We ran the study of a defect (r²SCAN+rVV10, along one configuration coordinate) on palladium substituting for antimony in ordered Sb2Se1.5S1.5 (Pmc21) and found that its defect luminescence FWHM at room temperature is 0.33 eV and its total Huang-Rhys (HR) factor of the defect centre is 25.4.
When BiF3 (Pnma) is calculated with DFT (r2SCAN), the crystallographic density Dx is 7.94 g cm⁻³ and the cohesive energy is 3.84 eV/atom. In experiments on BiF3 (phase not stated), the density is 8.3 g/cm³ and the cohesive energy is 3.47 eV per atom (heats of formation).
When Co3 Li4 O16 Te2 Ti3 (Cm) is calculated with r²SCAN+U, the formation energy is -2.14 eV/atom.
When As16 Mg8 Si1 Sn7 (I-4) is calculated with HSEsol, the crystallographic density Dx is 4.41 g cm⁻³ and the decomposition energy (negative if stable) is 4 meV atom⁻¹.